Formula, System, Theory, Remark, Nearest-neighbor O–Al distance [angstrom]
O penetration TS at IrAl(110) (Al/Ir-terminated), "the most weakly bound atom of an adsorbed layer of 5.9 O atoms/nm² (3 per cell), with the others left on the surface, between its most stable site on the surface and that up to 2.15 Å deep", rev-vdW-DF2, the saddle leads to a state with another adatom moved, 1.85